Simulation summary

Compound & Symmetry & Functional & Mean atomic volume [Å³ per atom] \\
\hline
K$_{2}$NpI$_{2}$Cl$_{4}$ & C2/m, No. 12 & r2SCAN+rVV10 & 34.4 \\
KBeInF$_{4}$ & P2$_{1}$/m, No. 11 & r2SCAN+rVV10 & 15.2 \\
BaCaCuF$_{6}$ & Imma, No. 74 & r2SCAN+U & 14.7 \\
BaCo2Ga3 & Cmcm & DFT-r2SCAN & 18.0 \\
La$_{2}$CoN$_{3}$ & Immm, No. 71 & DFT-r2SCAN & 14.8 \\
Y3PdCd3Ge2 & P-62m & DFT-r2SCAN & 21.8 \\
Co$_{5}$MnSe$_{8}$ & F-43m, No. 216 & DFT-r2SCAN & 18.3 \\
Hf$_{4}$GeSiC$_{2}$ & P-6m2, No. 187 & DFT-r2SCAN & 15.6 \\
LuHS & P-6m2, No. 187 & DFT-r2SCAN & 14.0 \\
CsRb2MgF5 & Immm & DFT-r2SCAN & 18.6 \\
Y2Ni4IrGe3 & P-4m2 & DFT-r2SCAN & 15.8 \\
CsCaCuH$_{4}$ & P2$_{1}$/m, No. 11 & DFT-r2SCAN & 16.4 \\
La6GeAs2S3 & C2/m & r2SCAN+rVV10 & 27.6 \\
NaBi$_{2}$PaS$_{6}$ & R3, No. 146 & r2SCAN+rVV10 & 26.2 \\
SrNi$_{3}$B & Imma, No. 74 & DFT-r2SCAN & 14.7 \\
Tm5Ir3 & P63/mcm & DFT-r2SCAN & 22.0 \\